Simulation summary

Q: What does HSE06 hybrid DFT give for a lanthanum dopant on a tantalum site (LaTa) (6-fold site) in Al1 C3 Ta4 (P63/mmc, no. 194) (12.5% La)?
A: The electronic DOS in a window of about ±0.4 eV centered on the Fermi energy is 0.208 states/eV per atom.